r²SCAN run on Li2CdSn (space group P-6m2) finished: volume per atom = 21.0 A^3/atom
LDA run on Ti2VMoN2 (space group Imm2), +2% uniaxial strain along [010] finished: volume per atom = 11.5 A^3/atom
r2SCAN+rVV10 run on ordered Pb2AlTa0.5Nb0.5O6 (space group I4/mmm) finished: volume per atom = 12.1 A^3/atom
CHGNet 0.3.0 (machine-learned potential) run on CoNiSi4 (space group R-3m) finished: volume per atom = 13.0 A^3/atom
PET-OMAD-S+D3(BJ) (machine-learned potential) run on GeHf5N8 (space group Pm) finished: volume per atom = 14.8 A^3/atom
PBE run on Ba2ZrMnO6 (space group P4/mmm) (remark: not the ground state) finished: volume per atom = 13.6 A^3/atom
PBE+D3(BJ) run on Sc3B5N8 (space group P3m1) finished: volume per atom = 10.4 A^3/atom
PET-OMat-S (machine-learned potential) run on rhenium ditelluride (space group Pa-3) finished: volume per atom = 23.5 A^3/atom